Simulation summary

With HSE, we obtain for C10H8O4 (C2/c) a calculated electronic band gap of 5.63 eV.
With HSE, we obtain for HgCoC2O6 (R-3) a calculated electronic band gap of 3.18 eV.
With r2SCAN+rVV10, we obtain for SnAg2Se3 (Cmc2_1) a calculated electronic band gap of 0.17 eV. As measured, SnAg2Se3 (phase not stated) has a band gap of 0.81 eV (293 K, photoelectric measurements).
With HSE, we obtain for Rb3BrCl2 (Immm) a calculated electronic band gap of 5.84 eV.
Calculations on HfAgKS3 (P2_1/m) with HSE yield a calculated electronic band gap of 1.82 eV.
With r2SCAN+U, we obtain for orthorhombic WO2 (Pnma) a calculated electronic band gap of 1.48 eV.
Calculations on Sn2CuCoSc2 (P3m1) with r²SCAN yield a calculated electronic band gap of 0.00 eV.
Calculations on rutile FeF2 (P42/mnm) with GW (G0W0@r2SCAN) yield a calculated electronic band gap of 4.08 eV.